First-principles data

## orthorhombic antipolar ZrO2 (space group No. 61, Pbca) containing yttrium on 3.12% and niobium on 3.12% of its cation sites, fully relaxed, single Zr30YNbO64 SQS
r2SCAN+rVV10 results
remark: not checked against measurements
shortest pseudocubic lattice parameter: 5.036 Å
median of the three pseudocubic lattice parameters: 5.087 Å
longest cell edge in the pseudocubic setting: 5.262 Å

## Hf0.5Zr0.5O2 with the monoclinic P21/c structure and dual cation substitution by La (6.25%) and Ta (6.25%), film constrained in plane to the (001) net of the polar phase, biaxially strained by 0%, own lowest-energy orientation, alloy modeled by one Hf14Zr14La2Ta2O64 SQS
r²SCAN results
remark: not checked against measurements
shortest pseudocubic lattice parameter: 5.089 Å
median of the three pseudocubic lattice parameters: 5.291 Å
longest cell edge in the pseudocubic setting: 5.321 Å

## HfO2 with the monoclinic P21/c structure, Sc acceptors on 6.25% of the cation sublattice, O-site vacancies (1.56%) providing charge compensation, film constrained in plane to the (001) net of the polar phase, biaxially strained by +1%, own lowest-energy orientation, alloy modeled by one Hf30Sc2O63 SQS
GGA-PBEsol results
remark: not checked against measurements
shortest pseudocubic lattice parameter: 5.068 Å
median of the three pseudocubic lattice parameters: 5.225 Å
longest cell edge in the pseudocubic setting: 5.273 Å

## antipolar orthorhombic (Pbca) Hf0.5Zr0.5O2 with Mg on 3.12% of the cation sites and compensating vacancies on 1.56% of the O sites, clamped to the polar phase's (001) plane at 0% biaxial strain, in its own lowest orientation, one quasi-random Zr16Hf15MgO63 cell
LDA results
remark: not checked against measurements
shortest pseudocubic lattice parameter: 4.996 Å
median of the three pseudocubic lattice parameters: 5.017 Å
longest cell edge in the pseudocubic setting: 5.188 Å

## polar orthorhombic (Pca21) ZrO2, polar-phase (111) in-plane lattice, ε∥ = +3%, this phase in its lowest-energy epitaxial orientation
r2SCAN+rVV10 results
remark: not checked against measurements
shortest pseudocubic lattice parameter: 5.125 Å
median of the three pseudocubic lattice parameters: 5.130 Å
longest cell edge in the pseudocubic setting: 5.344 Å

## antipolar orthorhombic (Pbca) HfO2 doped with 3.12 cat.% Sr, charge-compensated by oxygen vacancies on 1.56% of the O sites, film constrained in plane to the (111) net of the polar phase, biaxially strained by +3%, own lowest-energy orientation, alloy modeled by one Hf31SrO63 SQS
r²SCAN results
remark: not checked against measurements
shortest pseudocubic lattice parameter: 5.105 Å
median of the three pseudocubic lattice parameters: 5.140 Å
longest cell edge in the pseudocubic setting: 5.310 Å

## polar Pca2₁ phase of Hf0.5Zr0.5O2 with 6.25 cat.% Ce, film constrained in plane to the (001) net of the polar phase, biaxially strained by +2%, own lowest-energy orientation, alloy modeled by one Hf15Zr15Ce2O64 SQS
r2SCAN+rVV10 results
remark: not checked against measurements
shortest pseudocubic lattice parameter: 5.005 Å
median of the three pseudocubic lattice parameters: 5.168 Å
longest cell edge in the pseudocubic setting: 5.376 Å

## ZrO2 with the monoclinic P21/c structure and dual cation substitution by La (6.25%) and W (3.12%), fully relaxed, single Zr29La2WO64 SQS
r²SCAN results
remark: not checked against measurements
shortest pseudocubic lattice parameter: 5.191 Å
median of the three pseudocubic lattice parameters: 5.248 Å
longest cell edge in the pseudocubic setting: 5.373 Å

## ZrO2 with the monoclinic P21/c structure, Al acceptors on 6.25% of the cation sublattice, O-site vacancies (1.56%) providing charge compensation, film constrained in plane to the (001) net of the polar phase, biaxially strained by +3%, own lowest-energy orientation, alloy modeled by one Zr30Al2O63 SQS
GGA-PBEsol results
remark: not checked against measurements
shortest pseudocubic lattice parameter: 5.096 Å
median of the three pseudocubic lattice parameters: 5.184 Å
longest cell edge in the pseudocubic setting: 5.398 Å

## Al,Sc-codoped m-HfO2 (P21/c), 3.12% Al and 3.12% Sc per cation site, compensating V_O on 1.56% of O sites, fully relaxed, single Hf30AlScO63 SQS
r²SCAN results
remark: not checked against measurements
shortest pseudocubic lattice parameter: 5.116 Å
median of the three pseudocubic lattice parameters: 5.167 Å
longest cell edge in the pseudocubic setting: 5.275 Å

## ZrO2 with the monoclinic P21/c structure, La acceptors on 6.25% of the cation sublattice, O-site vacancies (1.56%) providing charge compensation, film constrained in plane to the (001) net of the polar phase, biaxially strained by +2%, own lowest-energy orientation, alloy modeled by one Zr30La2O63 SQS
r²SCAN results
remark: not checked against measurements
shortest pseudocubic lattice parameter: 5.195 Å
median of the three pseudocubic lattice parameters: 5.201 Å
longest cell edge in the pseudocubic setting: 5.423 Å

## P42/nmc HfO2 containing 1.56% uncompensated V_O per O site, constrained to polar-phase (001) (ε_biaxial = 0%), own most stable orientation, Hf32O63 per cell
GGA-PBEsol results
remark: not checked against measurements
shortest pseudocubic lattice parameter: 5.017 Å
median of the three pseudocubic lattice parameters: 5.040 Å
longest cell edge in the pseudocubic setting: 5.227 Å

## baddeleyite-type (P21/c) HfO2 with 12.5% V substitution and 3.12% charge-compensating vacancies, both as a share of cation sites, fully relaxed, single Hf27V4O64 SQS
r2SCAN+rVV10 results
remark: not checked against measurements
shortest pseudocubic lattice parameter: 5.060 Å
median of the three pseudocubic lattice parameters: 5.113 Å
longest cell edge in the pseudocubic setting: 5.311 Å

## tetragonal (P42/nmc) HfO2 with Cr on 18.8% of the cation sites and compensating vacancies on 4.69% of the O sites, stress-free, one quasi-random Hf26Cr6O61 cell
HSE results
remark: not checked against measurements; the tetragonal cell is distorted, and is tetragonal only on average
shortest pseudocubic lattice parameter: 5.034 Å
median of the three pseudocubic lattice parameters: 5.040 Å
longest cell edge in the pseudocubic setting: 5.107 Å

## HfO2 with the monoclinic P21/c structure, Ni acceptors on 3.12% of the cation sublattice, O-site vacancies (1.56%) providing charge compensation, fully relaxed, single Hf31NiO63 SQS
LDA results
remark: not checked against measurements
shortest pseudocubic lattice parameter: 5.049 Å
median of the three pseudocubic lattice parameters: 5.132 Å
longest cell edge in the pseudocubic setting: 5.217 Å

## HfO2 with the monoclinic P21/c structure, Y acceptors on 12.5% of the cation sublattice, O-site vacancies (3.12%) providing charge compensation, film constrained in plane to the (001) net of the polar phase, biaxially strained by 0%, own lowest-energy orientation, alloy modeled by one Hf28Y4O62 SQS
LDA results
remark: not checked against measurements
shortest pseudocubic lattice parameter: 5.016 Å
median of the three pseudocubic lattice parameters: 5.188 Å
longest cell edge in the pseudocubic setting: 5.251 Å

## antipolar Pbca HfO2 co-doped with 6.25% Sc on the cation sublattice and 3.12% F on the anion sublattice, fully relaxed, single Hf30Sc2O62F2 SQS
GGA-PBEsol results
remark: not checked against measurements
shortest pseudocubic lattice parameter: 4.990 Å
median of the three pseudocubic lattice parameters: 5.052 Å
longest cell edge in the pseudocubic setting: 5.215 Å

## polar Pca2₁ phase of Hf0.5Zr0.5O2 with 6.25 cat.% Ge, film constrained in plane to the (111) net of the polar phase, biaxially strained by -1%, own lowest-energy orientation, alloy modeled by one Hf15Zr15Ge2O64 SQS
GGA-PBEsol results
remark: not checked against measurements
shortest pseudocubic lattice parameter: 4.990 Å
median of the three pseudocubic lattice parameters: 5.024 Å
longest cell edge in the pseudocubic setting: 5.250 Å

## Si-doped t-HfO2 (P42/nmc, 6.25% Si on cation sites), film constrained in plane to the (001) net of the polar phase, biaxially strained by -1%, own lowest-energy orientation, alloy modeled by one Hf30Si2O64 SQS
r2SCAN+rVV10 results
remark: not checked against measurements; the tetragonal cell is distorted, and is tetragonal only on average
shortest pseudocubic lattice parameter: 4.938 Å
median of the three pseudocubic lattice parameters: 5.070 Å
longest cell edge in the pseudocubic setting: 5.217 Å

## P42/nmc tetragonal Hf0.5Zr0.5O2, Sb on 6.25% of cation sites, compensating O vacancies on 1.56% of O sites, fully relaxed, single Hf15Zr15Sb2O63 SQS
r²SCAN results
remark: not checked against measurements; the tetragonal cell is distorted, and is tetragonal only on average
shortest pseudocubic lattice parameter: 5.097 Å
median of the three pseudocubic lattice parameters: 5.108 Å
longest cell edge in the pseudocubic setting: 5.234 Å

## antipolar orthorhombic (Pbca) ZrO2 doped with 3.12 cat.% Zn, charge-compensated by oxygen vacancies on 1.56% of the O sites, fully relaxed, single Zr31ZnO63 SQS
GGA-PBEsol results
remark: not checked against measurements
shortest pseudocubic lattice parameter: 5.019 Å
median of the three pseudocubic lattice parameters: 5.083 Å
longest cell edge in the pseudocubic setting: 5.240 Å

## P42/nmc ZrO2 containing 1.56% uncompensated V_O per O site, constrained to polar-phase (001) (ε_biaxial = +2%), own most stable orientation, Zr32O63 per cell
r2SCAN+rVV10 results
remark: not checked against measurements; the tetragonal cell is distorted, and is tetragonal only on average
shortest pseudocubic lattice parameter: 5.136 Å
median of the three pseudocubic lattice parameters: 5.163 Å
longest cell edge in the pseudocubic setting: 5.375 Å

## HfO2 with the monoclinic P21/c structure, Ba acceptors on 3.12% of the cation sublattice, O-site vacancies (1.56%) providing charge compensation, film constrained in plane to the (111) net of the polar phase, biaxially strained by -2%, own lowest-energy orientation, alloy modeled by one Hf31BaO63 SQS
LDA results
remark: not checked against measurements; the monoclinic phase is strongly distorted
shortest pseudocubic lattice parameter: 5.010 Å
median of the three pseudocubic lattice parameters: 5.094 Å
longest cell edge in the pseudocubic setting: 5.286 Å

## tetragonal (P42/nmc) ZrO2 with Al on 3.12% of the cation sites, Gd on 3.12% of the cation sites and compensating vacancies on 1.56% of the O sites, stress-free, one quasi-random Zr30AlGdO63 cell
LDA results
remark: not checked against measurements
shortest pseudocubic lattice parameter: 5.035 Å
median of the three pseudocubic lattice parameters: 5.039 Å
longest cell edge in the pseudocubic setting: 5.104 Å